{"formula": "Hf0.5Zr0.5O2 (polar orthorhombic Pca2₁) doped with Fe on 12.5% of the cation sublattice and charge-balanced by vacancies on 3.12% of O sites", "case": "stress-free, one quasi-random Hf14Zr14Fe4O62 cell, uniform polarization reversal with the polar and spacer layers swapping roles", "xc": "r2SCAN", "remark": "the same calculation in r2SCAN+rVV10 missed its lab check; an electronic state is unsure; real films switch at far lower fields", "forward intrinsic coercive field (maximum-slope estimate from the switching path) [MV/cm]": 14.7, "intrinsic coercive field from max. dE/dP along the path, backward switching [MV/cm]": 8.9}
{"formula": "wz-GaN with a cation-site B concentration of 4.17%", "case": "(0001) film at +3% biaxial strain, one quasi-random Ga46B2N48 cell, uniform polarization reversal through the layered hexagonal structure", "xc": "LDA", "remark": "the same calculation in r2SCAN+rVV10 missed its lab check; real films switch at far lower fields", "forward intrinsic coercive field (maximum-slope estimate from the switching path) [MV/cm]": 36.4, "intrinsic coercive field from max. dE/dP along the path, backward switching [MV/cm]": 36.6}
{"formula": "polar orthorhombic HfO2 (space group 29) with a cation-site Si fraction of 6.25%", "case": "(001) film at -3% biaxial strain, one quasi-random Hf30Si2O64 cell, uniform polarization reversal with oxygen crossing the cation planes, through Pbcm", "xc": "r2SCAN", "remark": "the same calculation in r2SCAN+rVV10 missed its lab check; real films switch at far lower fields", "forward intrinsic coercive field (maximum-slope estimate from the switching path) [MV/cm]": 26.4, "intrinsic coercive field from max. dE/dP along the path, backward switching [MV/cm]": 26.7}
{"formula": "HfO2 (polar orthorhombic Pca2₁) doped with Sr on 3.12% of the cation sublattice and charge-balanced by vacancies on 1.56% of O sites", "case": "(111) film at -3% biaxial strain, one quasi-random Hf31SrO63 cell, uniform polarization reversal with oxygen crossing the cation planes, through Pbcm", "xc": "r²SCAN+rVV10", "remark": "this method missed its lab check; real films switch at far lower fields", "forward intrinsic coercive field (maximum-slope estimate from the switching path) [MV/cm]": 17.0, "intrinsic coercive field from max. dE/dP along the path, backward switching [MV/cm]": 20.7}
{"formula": "ZrO2 (polar orthorhombic Pca2₁) doped with Mg on 3.12% of the cation sublattice and charge-balanced by vacancies on 1.56% of O sites", "case": "(111) film at -2% biaxial strain, one quasi-random Zr31MgO63 cell, uniform polarization reversal with the polar and spacer layers swapping roles", "xc": "LDA", "remark": "the same calculation in r2SCAN+rVV10 missed its lab check; real films switch at far lower fields", "forward intrinsic coercive field (maximum-slope estimate from the switching path) [MV/cm]": 10.2, "intrinsic coercive field from max. dE/dP along the path, backward switching [MV/cm]": 8.2}
{"formula": "Pca2₁ Hf0.5Zr0.5O2 with Gd on 3.12% and Ta on 3.12% of the cation sites", "case": "stress-free, one quasi-random Hf15Zr15GdTaO64 cell, uniform polarization reversal through the tetragonal structure", "xc": "r²SCAN+rVV10", "remark": "this method missed its lab check; real films switch at far lower fields", "forward intrinsic coercive field (maximum-slope estimate from the switching path) [MV/cm]": 13.9, "intrinsic coercive field from max. dE/dP along the path, backward switching [MV/cm]": 13.6}
{"formula": "ZnO (wurtzite, [V_O] = 4.17% of O sites, uncompensated)", "case": "stress-free, Zn48O46 cell, uniform polarization reversal through the layered hexagonal structure", "xc": "r²SCAN+rVV10", "remark": "this method missed its lab check; real films switch at far lower fields", "forward intrinsic coercive field (maximum-slope estimate from the switching path) [MV/cm]": 18.7, "intrinsic coercive field from max. dE/dP along the path, backward switching [MV/cm]": 18.6}
{"formula": "Hf0.5Zr0.5O2 (polar orthorhombic Pca2₁) doped with Ga on 6.25% of the cation sublattice and charge-balanced by vacancies on 1.56% of O sites", "case": "(111) film at -1% biaxial strain, one quasi-random Hf15Zr15Ga2O63 cell, uniform polarization reversal with the polar and spacer layers swapping roles", "xc": "PBEsol", "remark": "the same calculation in r2SCAN+rVV10 missed its lab check; real films switch at far lower fields", "forward intrinsic coercive field (maximum-slope estimate from the switching path) [MV/cm]": 6.2, "intrinsic coercive field from max. dE/dP along the path, backward switching [MV/cm]": 5.8}
{"formula": "polar orthorhombic (Pca21) Hf0.5Zr0.5O2", "case": "(001) film at +2% biaxial strain, one quasi-random Hf16Zr16O64 cell, uniform polarization reversal with the polar and spacer layers swapping roles", "xc": "PBEsol", "remark": "the same calculation in r2SCAN+rVV10 missed its lab check; real films switch at far lower fields", "forward intrinsic coercive field (maximum-slope estimate from the switching path) [MV/cm]": 34.2, "intrinsic coercive field from max. dE/dP along the path, backward switching [MV/cm]": 31.3}
{"formula": "polar orthorhombic (Pca21) HfO2", "case": "(011) film at -1% biaxial strain, uniform polarization reversal through the tetragonal structure", "xc": "PBEsol", "remark": "the same calculation in r2SCAN+rVV10 missed its lab check; real films switch at far lower fields", "forward intrinsic coercive field (maximum-slope estimate from the switching path) [MV/cm]": 18.1, "intrinsic coercive field from max. dE/dP along the path, backward switching [MV/cm]": 18.0}
{"formula": "O-deficient orthorhombic Pca2_1 HfO2 with uncompensated vacancies on 4.69% of the O sites", "case": "stress-free, Hf32O61 cell, uniform polarization reversal through the tetragonal structure", "xc": "r²SCAN+rVV10", "remark": "this method missed its lab check; real films switch at far lower fields", "forward intrinsic coercive field (maximum-slope estimate from the switching path) [MV/cm]": 19.1, "intrinsic coercive field from max. dE/dP along the path, backward switching [MV/cm]": 19.1}
{"formula": "polar orthorhombic (Pca21) HfO2 with Al on 3.12% of the cation sites and Ta on 3.12% of the cation sites", "case": "stress-free, one quasi-random Hf30AlTaO64 cell, uniform polarization reversal with the polar and spacer layers swapping roles", "xc": "LDA", "remark": "the same calculation in r2SCAN+rVV10 missed its lab check; real films switch at far lower fields", "forward intrinsic coercive field (maximum-slope estimate from the switching path) [MV/cm]": 17.2, "intrinsic coercive field from max. dE/dP along the path, backward switching [MV/cm]": 17.6}
{"formula": "O-deficient orthorhombic Pca2_1 HfO2 with uncompensated vacancies on 6.25% of the O sites", "case": "stress-free, Hf32O60 cell, uniform polarization reversal through the tetragonal structure", "xc": "r²SCAN+rVV10", "remark": "this method missed its lab check; real films switch at far lower fields", "forward intrinsic coercive field (maximum-slope estimate from the switching path) [MV/cm]": 18.1, "intrinsic coercive field from max. dE/dP along the path, backward switching [MV/cm]": 18.1}
{"formula": "O-substituted wurtzite Ga0.75Sc0.25N (anion-site fraction 6.25%) with compensating cation vacancies (cation-site fraction 2.08%)", "case": "stress-free, one quasi-random Ga35Sc12N45O3 cell, uniform polarization reversal through the layered hexagonal structure", "xc": "r²SCAN+rVV10", "remark": "this method missed its lab check; real films switch at far lower fields", "forward intrinsic coercive field (maximum-slope estimate from the switching path) [MV/cm]": 24.0, "intrinsic coercive field from max. dE/dP along the path, backward switching [MV/cm]": 23.4}
{"formula": "polar orthorhombic ZrO2 (space group 29) with a cation-site Ti fraction of 6.25%", "case": "(001) film at +2% biaxial strain, one quasi-random Zr30Ti2O64 cell, uniform polarization reversal with the polar and spacer layers swapping roles", "xc": "PBEsol", "remark": "the same calculation in r2SCAN+rVV10 missed its lab check; probably an upper bound; real films switch at far lower fields", "forward intrinsic coercive field (maximum-slope estimate from the switching path) [MV/cm]": 32.2, "intrinsic coercive field from max. dE/dP along the path, backward switching [MV/cm]": 25.5}
{"formula": "wz-AlN with a cation-site Lu concentration of 8.33%", "case": "(0001) film at -2% biaxial strain, one quasi-random Al44Lu4N48 cell, uniform polarization reversal through the layered hexagonal structure", "xc": "LDA", "remark": "the same calculation in r2SCAN+rVV10 missed its lab check; real films switch at far lower fields", "forward intrinsic coercive field (maximum-slope estimate from the switching path) [MV/cm]": 43.0, "intrinsic coercive field from max. dE/dP along the path, backward switching [MV/cm]": 43.1}